Within r2SCAN, InZn4La2Si3 [P-4m2, no. 115] is found to have a ratio of absorption cross-section to particle volume for a small sphere suspended in water at wavelengths of 400 to 700 nm of 12 μm²/μm³ and a ratio of absorption cross-section to particle volume for a small sphere suspended in water at wavelengths of 700 to 1350 nm of 4.4 μm²/μm³.

Within r2SCAN, Al2Fe9Nb [P4/mmm, no. 123] is found to have a ratio of absorption cross-section to particle volume for a small sphere suspended in water at wavelengths of 400 to 700 nm of 12 μm²/μm³ and a ratio of absorption cross-section to particle volume for a small sphere suspended in water at wavelengths of 700 to 1350 nm of 3.3 μm²/μm³.

Within r2SCAN, RuLaGeF [P4/nmm, no. 129] is found to have a ratio of absorption cross-section to particle volume for a small sphere suspended in water at wavelengths of 400 to 700 nm of 15 μm²/μm³ and a ratio of absorption cross-section to particle volume for a small sphere suspended in water at wavelengths of 700 to 1350 nm of 6.3 μm²/μm³.

Ta2NbRh [Fm-3m] was studied in r2SCAN, where its ratio of absorption cross-section to particle volume for a small sphere suspended in water at wavelengths of 400 to 700 nm equals 8.1 μm²/μm³ and its ratio of absorption cross-section to particle volume for a small sphere suspended in water at wavelengths of 700 to 1350 nm equals 2.8 μm²/μm³.

Cu4ScY2Ge2Si2 [Immm, no. 71] was studied in r2SCAN, where its ratio of absorption cross-section to particle volume for a small sphere suspended in water at wavelengths of 400 to 700 nm equals 12 μm²/μm³ and its ratio of absorption cross-section to particle volume for a small sphere suspended in water at wavelengths of 700 to 1350 nm equals 5.0 μm²/μm³.

PdRh5Ta6 [Immm, no. 71] was studied in r2SCAN, where its ratio of absorption cross-section to particle volume for a small sphere suspended in water at wavelengths of 400 to 700 nm equals 12 μm²/μm³ and its ratio of absorption cross-section to particle volume for a small sphere suspended in water at wavelengths of 700 to 1350 nm equals 5.5 μm²/μm³.

Within r2SCAN, Sc3MgAg4 [P4/mmm] is found to have a ratio of absorption cross-section to particle volume for a small sphere suspended in water at wavelengths of 400 to 700 nm of 26 μm²/μm³ and a ratio of absorption cross-section to particle volume for a small sphere suspended in water at wavelengths of 700 to 1350 nm of 7.9 μm²/μm³.

CuHf4Si3 [Pmm2, no. 25] was studied in r2SCAN, where its ratio of absorption cross-section to particle volume for a small sphere suspended in water at wavelengths of 400 to 700 nm equals 13 μm²/μm³ and its ratio of absorption cross-section to particle volume for a small sphere suspended in water at wavelengths of 700 to 1350 nm equals 5.6 μm²/μm³.

Within r2SCAN, Y4CSe3 [Cmmm, no. 65] is found to have a ratio of absorption cross-section to particle volume for a small sphere suspended in water at wavelengths of 400 to 700 nm of 16 μm²/μm³ and a ratio of absorption cross-section to particle volume for a small sphere suspended in water at wavelengths of 700 to 1350 nm of 16 μm²/μm³.

Within r2SCAN, Sc4InC2Bi [P-6m2, no. 187] is found to have a ratio of absorption cross-section to particle volume for a small sphere suspended in water at wavelengths of 400 to 700 nm of 19 μm²/μm³ and a ratio of absorption cross-section to particle volume for a small sphere suspended in water at wavelengths of 700 to 1350 nm of 5.9 μm²/μm³.

Sn3Np [Pm-3m, no. 221] was studied in r2SCAN, where its ratio of absorption cross-section to particle volume for a small sphere suspended in water at wavelengths of 400 to 700 nm equals 13 μm²/μm³ and its ratio of absorption cross-section to particle volume for a small sphere suspended in water at wavelengths of 700 to 1350 nm equals 3.1 μm²/μm³.

Within r2SCAN, ordered Ca2Mg0.5Zn2.5 [P4/mmm, no. 123] is found to have a ratio of absorption cross-section to particle volume for a small sphere suspended in water at wavelengths of 400 to 700 nm of 27 μm²/μm³ and a ratio of absorption cross-section to particle volume for a small sphere suspended in water at wavelengths of 700 to 1350 nm of 4.3 μm²/μm³.

Within r²SCAN+rVV10, Ba6Ga2NF [Fm-3m] is found to have a ratio of absorption cross-section to particle volume for a small sphere suspended in water at wavelengths of 400 to 700 nm of 25 μm²/μm³ and a ratio of absorption cross-section to particle volume for a small sphere suspended in water at wavelengths of 700 to 1350 nm of 10 μm²/μm³.

Within r2SCAN, GeNbS2 [P6_3/mmc, no. 194] is found to have a ratio of absorption cross-section to particle volume for a small sphere suspended in water at wavelengths of 400 to 700 nm of 13 μm²/μm³ and a ratio of absorption cross-section to particle volume for a small sphere suspended in water at wavelengths of 700 to 1350 nm of 8.3 μm²/μm³.

Within r2SCAN, Pd4Hf3P3 [Pnma, no. 62] is found to have a ratio of absorption cross-section to particle volume for a small sphere suspended in water at wavelengths of 400 to 700 nm of 11 μm²/μm³ and a ratio of absorption cross-section to particle volume for a small sphere suspended in water at wavelengths of 700 to 1350 nm of 4.1 μm²/μm³.

Within r2SCAN, Hf5Rh4Zn [P4/mmm] is found to have a ratio of absorption cross-section to particle volume for a small sphere suspended in water at wavelengths of 400 to 700 nm of 20 μm²/μm³ and a ratio of absorption cross-section to particle volume for a small sphere suspended in water at wavelengths of 700 to 1350 nm of 5.8 μm²/μm³.